Within r²SCAN, interstitial Cr in Pb2ZrTiO6 (space group R3m) (remark: a lower state may be missing) is found to have a local magnetic moment on the Cr atom in charge state +4, within its PAW sphere of 1.76 μ_B, a local magnetic moment on the Cr atom in charge state +3, within its PAW sphere of 2.57 μ_B and a local magnetic moment on the Cr atom in charge state +2, within its PAW sphere of 3.02 μ_B.
Al on Si's site next to interstitial Cr in diamond cubic Si (space group Fd-3m) (charge +1, spin 2, about Cs symmetry, nucleus: Cr with 1 Al at 2.48 Å and 9 Si at 2.53 to 2.83 Å, part of the defect and with the most spin) was studied in PBEsol on HSE06 geometries (remark: not checked against measurements), where its ⁵³Cr quadrupole coupling constant equals 9.53 MHz.
Within PBEsol (partly with r2SCAN force constants) + T-matrix and Boltzmann transport, Mn(Mg) in MgO (space group No. 225) (1×10^20 uncharged defects per cm³, each with 5 unpaired electrons) (remark: the same calculation in r2SCAN missed its lab check; leaves out scattering by the defect's spin or reorientation) is found to have an average phonon-defect scattering rate at 2 THz due to the mass difference only of 0.19 ns⁻¹, an average phonon-defect scattering rate at 3 THz due to the mass difference only of 1.3 ns⁻¹, an average phonon-defect scattering rate at 4 THz due to the mass difference only of 6.5 ns⁻¹, an average phonon-defect scattering rate at 6 THz due to the mass difference only of 120 ns⁻¹, an average phonon-defect scattering rate at 8 THz due to the mass difference only of 36 ns⁻¹ and an average phonon-defect scattering rate at 12 THz due to the mass difference only of 17 ns⁻¹.
Within LDA, Hf-substituted rutile TiO2 (1 Hf_Ti per 8-f.u. cell) ((110) film coherently strained to MoO2, space group Cm, axes of the ideal rutile cell with a ≤ b) (remark: not checked against measurements; for one orientation of the dopants) is found to have a length of lattice vector a of 4.740 angstrom, a cell length b of 4.740 angstrom, a cell length c of 2.758 angstrom, a cell volume per formula unit of 30.96 Å³ and a maximum lattice angle deviation from 90° of 2.2 °.
Within r²SCAN, S(F) in sellaite (MgF2) is found to have a net atomic charge of S from Bader analysis, defect charge state +4 of 1.83 e, a net atomic charge of S from Bader analysis, defect charge state +3 of 1.32 e, a net atomic charge of S from Bader analysis, defect charge state +2 of 0.55 e, a net atomic charge of S from Bader analysis, defect charge state +1 of -0.18 e, a net atomic charge of S from Bader analysis, defect charge state 0 of -0.80 e and a net atomic charge of S from Bader analysis, defect charge state -1 of -1.56 e.
Within PBEsol, Ce-doped tetragonal ZrO2 (P42/nmc) with 18.8% of the cation sites substituted (0 GPa, Zr26Ce6O64 quasirandom supercell, single configuration) (remark: the same calculation in r2SCAN+rVV10 missed its lab check) is found to have an energy relative to the polar orthorhombic Pca2_1 phase of -10.8 meV per formula unit.
Within r²SCAN, As(Hf) in monoclinic HfO2 (energetically preferred configuration in each charge state) (remark: not checked against measurements) is found to have a lowest of the three principal elastic dipole components, charge +1, Fermi level pinned to the VBM (positive = lattice dilation) of -18.0 eV, an intermediate principal value of the elastic dipole tensor (positive = expansive) for charge state +1, Fermi level at the VBM of -5.0 eV and a maximum eigenvalue of the elastic dipole tensor Pij for q = +1 and EF = E_VBM (positive = expansive) of 4.1 eV.
An O atom (bonded to 1 In and 3 Ga; to 1 In and 2 Ga without the defect; 3.99 Å from the defect) at an O vacancy (charge +2; the missing O was bonded to 3 Ga; nearest metals Ga at 2.5 Å, Ga at 2.7 Å, Ga at 3.3 Å, Zn at 3.3 Å and Zn at 3.4 Å) in amorphous In-Ga-Zn-O (In:Ga:Zn = 1:2:1) was studied in r²SCAN (remark: such values missed their lab check; a learned potential made the glass; includes a lasting rearrangement of the glass), where its nuclear quadrupole coupling constant C_Q of ¹⁷O equals -3.38 MHz and its EFG asymmetry parameter η equals 0.38.
the gas-phase dissociative ionization e⁻ + dmamp → CH2NMe2 + Me2CO⁺ + 2 e⁻ (parent molecule: 1-dimethylamino-2-methyl-2-propoxyl radical) was studied in B2GP-PLYP-D3(BJ)//ωB97X-D3(BJ) (remark: not checked against measurements), where its 0 K thermochemical threshold energy equals 9.18 eV.
the reaction Mo((CH3)3CN)2(N(CH3)2)2* → Mo((CH3)3CN)2(CH3NCH2)(N(CH3)2)* + H* on Mo(110) precovered with 24.0 B per nm² (1.75 nm² cell) was studied in harmonic transition-state theory on optB88-vdW//rev-vdW-DF2 (remark: the same calculation in rev-vdW-DF2 missed its lab check on clean surfaces' barriers; the barrier may be too high, as the path starts above the reactants' lowest state; the search may have missed a lower arrangement of the layer), where its log₁₀ of the forward rate constant kf (s⁻¹) at 200 °C equals -4.8, its log₁₀ of the forward rate constant kf (s⁻¹) at 300 °C equals -1.7, its log₁₀ of the forward rate constant kf (s⁻¹) at 400 °C equals 0.5, its log10 of the reverse rate coefficient in s⁻¹ per surface site at 300 °C, for unit coverages of the reacting species equals -2.7 and its log10 of the probability of reaction per surface impingement from the gas at 300 °C equals 0.0.
Within HSE06 + Boltzmann transport with a constant mean free path, CaRh2B2 (space group No. 70) (structure optimized with r2SCAN, axes chosen so that c > b > a) (remark: the same calculation in r2SCAN missed its lab check) is found to have an apparent charge-carrier density from the modulus of the mean Hall constant at 295 K of 0.973 ×10²² cm⁻³ and a Hall mobility μH at 295 K per nanometer of mean free path of 1.33 cm²/(V s).
Within r²SCAN, In hopping between interstitial positions in baddeleyite (ZrO2) (path: the lowest for long-range travel within one plane, charge +3) (remark: not checked against measurements) is found to have a migration energy of 2.18 eV.